Calculated properties

Formula; Space group; System; Functional; Result
Ga4 La1 Ti2 (100) surface; No. 139; 3.4 Å film; r2SCAN meta-GGA; D(E) averaged from about 0.2 eV below to about 0.2 eV above E_F 1.512 states/eV per atom
Fe1 Pd1 Rh1; No. 129; -; PBEsol+SOC; "D(E) averaged from about 0.2 eV below to about 0.2 eV above E_F 1.074 states/eV per atom; largest on-site spin moment 2.744 μB; largest orbital moment magnitude on any atom 0.060 μB"